r²SCAN predicts that RuNiGa2 [P4/mmm] (+1.5% shear strain between [100] and [001]) (remark: doubtful: it includes the strain energy of another functional's geometry) has an E_strain of 1.015 meV atom⁻¹.
GGA-PBEsol gives Ti5CN4 [R-3m] ((0001) biaxial strain, ε = +1%) a V/N of 9.5 Å³ per atom.
rev-vdW-DF2 predicts that Ge4SSe2Te [Pm] has an average electron effective mass of 0.27 m_0.
GGA-PBE predicts that TiSi2O6 [C222] (33% unlike-species pairs, C222 ordering) (remark: doubtful: it includes the strain energy of another functional's geometry) has an energy relative to the C222 ordering with 67% unlike pairs of 14.38 meV atom⁻¹.